Rb₄PdPtC₄ [C2/m] (+1.5% shear deformation between [010] and [100]) was studied in PBE (remark: doubtful), where its reciprocal of the direction-averaged inverse hole effective mass equals 0.519 m0. CdZnTe₂ [P4̄m2] ((110)-plane biaxial strain: -2.4%) was studied in PBE, where its reciprocal of the direction-averaged inverse hole effective mass equals 0.174 m0, its total energy per atom referenced to zero strain equals 5.450 meV atom⁻¹ and its avg. in-plane stress (+ = tension) equals -1.152 GPa. Within PBE+D3(BJ), chalcostibite copper antimony disulphide [Pnma] ((001)-plane biaxial strain: +1.6%, cell clamped out of plane) is found to have a reciprocal of the direction-averaged inverse hole effective mass of 3.374 m0. Within SCAN, Rh2O3(II)-type diindium trioxide (remark: doubtful) is found to have a reciprocal of the direction-averaged inverse hole effective mass of 2.056 m0. Within LDA, antimony sulphoiodide [Pnma] ((001)-plane biaxial strain: +2%) is found to have a reciprocal of the direction-averaged inverse hole effective mass of 0.451 m0. A sheet of MoTe2 was studied in PBEsol, where its reciprocal of the direction-averaged inverse hole effective mass equals 0.692 m0. WMoO₆ [P4cc] ((110)-plane biaxial strain: +1%) was studied in revPBE, where its reciprocal of the direction-averaged inverse hole effective mass equals 3.048 m0. anhydrite II (anhydrous calcium sulfate) (uniaxial strain ∥ [100]: -0.8%) was studied in mBJ (remark: doubtful), where its reciprocal of the direction-averaged inverse hole effective mass equals 4.629 m0. ZrTi₃O₈ [Cm] ((100)-plane biaxial strain: +2.4%, cell clamped out of plane) was studied in r²SCAN+D3(BJ)-ATM (remark: doubtful), where its reciprocal of the direction-averaged inverse hole effective mass equals 5.057 m0. Within PBE+D3(BJ), SrGeCO [P3m1] is found to have a reciprocal of the direction-averaged inverse hole effective mass of 1.923 m0. Within PBEsol+D3(BJ), Ga₅P₂As₂Sb [Cm] ((001)-plane biaxial strain: -4.5%, cell clamped out of plane) (remark: doubtful) is found to have a reciprocal of the direction-averaged inverse hole effective mass of 0.166 m0. Cs₂PdC₂ [P3̄m1] was studied in PBEsol, where its reciprocal of the direction-averaged inverse hole effective mass equals 0.587 m0.